Computed values

Al₂O₃ film on the As-terminated In₀.₅Ga₀.₅As(001) substrate, As dangling bond (backed by one Al, one Ga and one In) with added F (charge -1; spin moment 1 μB; 0.3 Å into the In0.5Ga0.5As from the interface; nearest its centre are Al at 1.5 Å, F at 1.6 Å and As at 1.6 Å) in a stack / PBEsol on HSE06 geometries (remark: atoms' shifts narrowly missed their lab check; one small model of the interface; the alloy is an ordered stand-in; the passivant doesn't stay bonded at the defect; the defect has rebonded away from its first site) / defect-induced initial-state Al 2p core-level shift for one atom 1.5 Å from the defect center -0.76 eV / defect-induced initial-state As 3d core-level shift for one atom 1.6 Å from the defect center -0.97 eV / defect-induced initial-state Ga 2p core-level shift for one atom 2.5 Å from the defect center -0.28 eV / defect-induced initial-state O 1s core-level shift for one atom 2.5 Å from the defect center -0.47 eV / defect-induced initial-state O 1s core-level shift for one atom 2.9 Å from the defect center -0.50 eV / defect-induced initial-state O 1s core-level shift for one atom 3.3 Å from the defect center -0.78 eV
GaP (F-43m) with Si replacing 3.12% of the Ga atoms (7.7×10²⁰ cm⁻³), periodic array of neutral dopants, at the undoped r2SCAN lattice, no spin-orbit coupling / TASK on r2SCAN geometries (remark: not checked against measurements) / band velocity at EF normalised to the undoped value after correction for band folding by the dopant array 0.94 / Bloch spectral weight of the unfolded band at the Fermi level EF 79 % / Si-derived fraction of the band at the Fermi level EF 5.0 % / host band weight on the substitution site before doping (at the Fermi surface) 1.9 %
Ta at the Σ9 (111)/(-1-15) asymmetric [1-10] tilt boundary of an fcc Cu bicrystal, one solute atom per 1.00 nm² / r²SCAN (remark: only its sign was checked against measurements) / solute-induced change in the work of separation per solute atom in the Rice-Wang model, lowest-energy site on either fracture surface (negative = embrittling) 0.26 eV / W_sep(segregated) − W_sep(clean), solute at the lowest-energy site on either fracture surface 0.04 J/m^2
substitutional As on the Ga site near the As-terminated GaAs(001) surface covered with Al₂O₃, 5.2 Å into the GaAs from interface 2, the lower As-terminated (001) face of GaAs against Al2O3, at a site bonded to 4 As / HSE (remark: one site in one model; this method missed its lab check) / one third of the trace of the 75As hyperfine tensor A, atom with the most spin, charge state +1 137.1 MHz
Si₄O₅N₂ on (001)-oriented Si, Si dangling bond (backed by three Si, a model of the Pb1 centre) with added S near the interface, 1.1 Å into the Si from interface 2 / r²SCAN (remark: one site in one model; shallow levels aren't counted; a lower structure may be missing; the passivant also bonds to other atoms) / ground-state charge state in the p-type limit (EF at the Si VBM) 1 e / defect charge state with the Fermi level at the Si conduction band edge -1 e
A-La₂O₃, vanadium on the La site, net spin 3 μB at charge -1 and 4 μB at charge -2, in a metastable form at charge -1 / HISS (remark: it has rearranged away from the named sites; the host also self-traps holes; such values missed their lab check) / classical (Franck-Condon) emission energy for radiative hole capture at charge -2 4.14 eV
a-InZnO (In:Zn = 1:5), Zn atom (bonded to 4 O; 2.40 Å from the defect) at interstitial H (charge -1; as a hydroxyl; nearest metals Zn at 2.4 Å, Zn at 2.4 Å, Zn at 2.4 Å, Zn at 2.6 Å and Zn at 2.7 Å) / r²SCAN (remark: such values missed their lab check; a learned potential made the glass; metals trap two of the electrons, and in HSE06 such forms are almost never as stable as charge +1; includes a lasting rearrangement of the glass; the sign means little, as η is near 1) / electric quadrupole interaction constant C_Q(⁶⁷Zn) 22.7 MHz / asymmetry parameter η of the electric field gradient tensor 0.99
ordered In₀.₇₅Al₀.₂₅As [P-43m], Rh_In center, an ordered alloy / r2SCAN+rVV10 / r_min(Rh–As), charge state q = +2 2.38 angstrom / off-center displacement of Rh (charge state +2) 0.02 angstrom / r_min(Rh–As), charge state q = +1 2.40 angstrom / off-center displacement of Rh (charge state +1) 0.04 angstrom
Si₂CN₄ [Aea2], Sr_Si center / DD-RSH-CAM / ZPL of the conduction-band-to-defect transition (initial charge state -1) 4.55 eV / reorganization energy for electron capture by the q = -1 defect 1.25 eV / average vibrational quantum for electron capture by a centre of charge -1 100 meV / classical ΔEb for nonradiative electron capture at charge -1 2.19 eV / PL peak position for radiative electron capture by the -1 charge state 3.30 eV / emission linewidth at room temperature for electron capture by the -1 charge state 0.85 eV
H_i defect in amorphous In-Hf oxide, cation ratio In:Hf = 5:1, mean over sites / DD-PBE0 + transition-state theory with r2SCAN prefactors (remark: a learned potential made the glass; not checked against measurements; only 7 of 18 sites gave a value; in r2SCAN it would probably ionise first at some sites; a larger cell would probably lower r2SCAN's barrier at some sites) / log10 of the hop rate (s⁻¹) for the lowest-barrier jump of metal-bound H to form a hydroxyl, charge state -1, 100 °C 2.6 / log10 of the hop rate (s⁻¹) for the lowest-barrier jump of metal-bound H to form a hydroxyl, charge state -1, 250 °C 5.5 / log10 of the hop rate (s⁻¹) for the lowest-barrier jump of metal-bound H to form a hydroxyl, charge state -1, 400 °C 7.2
amorphous phase of In-Ga-Zn-O with 1:2:1 cation stoichiometry, O atom (bonded to 2 In and 1 Zn; to 2 In and 2 Ga without the defect; 1.90 Å from the defect) at an O vacancy (charge +2; the missing O was bonded to 1 In and 2 Zn; nearest metals Zn at 2.0 Å, In at 2.0 Å, Zn at 2.1 Å, Ga at 3.5 Å and In at 3.7 Å) / LAK on r2SCAN geometries (remark: such values missed their lab check; a learned potential made the glass; includes a lasting rearrangement of the glass) / ¹⁷O quadrupolar coupling constant C_Q 5.29 MHz
CH₃CH₂I* → C₂H₅* + I*, Rh(111), 2.5 Me-amd nm⁻² precoverage, 1.57 nm² cell, Me-amd: N,N'-dimethylacetamidinate / r2SCAN+rVV10//rev-vdW-DF2 (remark: not checked against measurements; the slab's lower magnetic state isn't used) / reaction energy with each species adsorbed separately -1.73 eV
baddeleyite-type HfO₂, Ca_Hf-Cuᵢ complex, charge +1, atom: Ca with 7 O at 2.20 to 2.38 Å and 1 Cu at 2.56 Å, part of the defect / r2SCAN ΔSCF (remark: such values missed their lab check, which had only other elements) / Ca 2p BE shift referenced to the calcium-on-hafnium defect with charge -2 0.67 eV / initial-state component of the Ca 2p XPS chemical shift, referenced to calcium substituting for hafnium in the -2 charge state 0.80 eV / final-state component of the Ca 2p CLS (vs. Ca_Hf with q = -2) -0.13 eV
pristine Al(110) after an uptake of 8.9 F atoms nm⁻², recoil ejection of AlF from the surface, kick along the outward normal to the group AlF as a whole with ligands that it shared with its neighbours, which has 7 Al-Al and 1 F-Al bonds to the surface and whose Al lies 4.31 Å below the highest atom, 0.90 nm² cell at 0 K, one trajectory after a recoil of 6.032 eV / r2SCAN molecular dynamics / vertical displacement of AlF at 10.34 fs 0.50 angstrom / vertical displacement of AlF at 25.31 fs 1.07 angstrom / vertical displacement of AlF at 43.96 fs 1.56 angstrom / vertical displacement of AlF at 69.39 fs 2.04 angstrom / vertical displacement of AlF at 102.06 fs 2.52 angstrom / vertical displacement of AlF at 144.56 fs 3.01 angstrom
vitreous MgSiO₃, one Ne atom, at one cell's lowest site, centred 2.51 Å from the nearest atom of the undisturbed glass, closest contact Ne to O 2.68 Å / r2SCAN+rVV10 (remark: not checked against measurements; a learned potential made the glass) / solution energy (relative to the free gas, negative if bound) -0.04 eV / zero-point correction to the dissolution energy 0.02 eV
amorphous gallium tin oxide with Ga:Sn = 1:1 / TASK (remark: a learned potential made the glass; not checked against measurements) / mean m*e (electron effective mass) 0.309 m_0
adsorbed Rh monomer on ML 1T-PtS₂ / HSE06//r2SCAN+rVV10 (remark: the same calculation in r2SCAN+rVV10 missed its lab check on barriers) / hopping barrier along the easiest diffusion direction 0.180 eV
a-GaZnO (Ga:Zn = 2:1), O atom (bonded to 2 Ga and 1 Zn; 3.32 Å from the defect) at an O vacancy holding two H (charge +2; as one H on metal and a hydroxyl; the missing O was bonded to 2 Ga and 2 Zn; nearest metals Ga at 1.7 Å, Ga at 2.3 Å, Zn at 2.4 Å, Zn at 2.5 Å and Ga at 3.5 Å) / r²SCAN (remark: not checked against measurements; a learned potential made the glass; without the cell's charged background, about 0.2 eV higher per unit of positive charge; with the core hole its sign may differ) / O 1s XPS binding energy shift (initial-state approximation) referenced to the mean of all O sites in the defect-free film 0.26 eV / initial-state ΔBE(O 1s) vs. the same atom without the defect 0.06 eV
the gas-phase protolysis BBr3 + HN(CH3)2 → BBr2N(CH3)2 + HBr / PW6B95-D3(BJ)//ωB97X-D3(BJ) (remark: the same calculation in ωB97M-V missed its lab check on activation energies) / H(TS) − H(separated reactants) at 298 K on the singlet (S = 0) surface -21.7 kJ mol⁻¹
Se at the site of a nitrogen dangling bond with three Al neighbours, near the interface of an Al₂O₃ on Al₀.₂₅Ga₀.₇₅N(0001) stack, 1.3 Å into the Al0.25Ga0.75N from interface 2, the N face, (000-1), of Al0.25Ga0.75N against Al2O3 / HSE (remark: one site in one model) / spin-only total magnetic moment of the supercell, charge state 0 0.00 Bohr magnetons / closest-neighbor bond length of the Se atom, to Al, charge state 0 2.331 angstrom / IAO partial charge on Se (charge state 0) -0.19 e
OH-terminated α-cristobalite SiO₂(101) with 4.9 single Si-OH groups per nm², band of the Hf-O stretch of OH bonded to Hf (one mode per cell) at the reacting site before the step Hf-O-H* + Hf(NMe2)4 → Hf-O-Hf(NMe2)3* + HNMe2 (earlier: HfCl4 binds at O-H and loses Cl as HCl, then H2O replaces the grafted group's Cl with OH, releasing HCl (three times)), 1.6 nm² cell / GGA-PBEsol / avg. bond length (stretching bonds) 1.915 angstrom
Mo(Au) Σ3 (111)/[1-10] symmetric tilt grain boundary, bcc Mo host with Au at the boundary, one solute atom per 0.69 nm² / r²SCAN (remark: only its sign was checked against measurements) / solute-induced change in the work of separation per solute atom in the Rice-Wang model, lowest-energy site on either fracture surface (negative = embrittling) -0.60 eV / W_sep(segregated) − W_sep(clean), solute at the lowest-energy site on either fracture surface -0.14 J/m^2
an adlayer of atomic N on Al/Cu-terminated θ-CuAl2(101), 1.41 nm² cell / r2SCAN+rVV10//rev-vdW-DF2 (remark: not checked against measurements; the surface itself rearranges; at best metastable in rev-vdW-DF2; lies above a mixture of thinner and denser layers in rev-vdW-DF2) / E_form per adsorbate (mean, 2.1 nm⁻², N₂(g) reference) -1.15 eV
bixbyite In₂O₃, Mo_In-Vac_In complex, on the In site with 6 O neighbours at a mean 2.19 Å and the In site with 6 O neighbours at a mean 2.19 Å, net spin 1 μB at charge +3 and 0 μB at charge +2 / r²SCAN (remark: one charge is never the lowest (negative U); a lower electronic state was found; from an extrapolated curve; such values missed their lab check) / Franck–Condon relaxation energy in charge state +3 after a vertical transition from charge state +2 1.08 eV / Huang–Rhys factor in charge state +3, starting from the geometry of charge state +2 33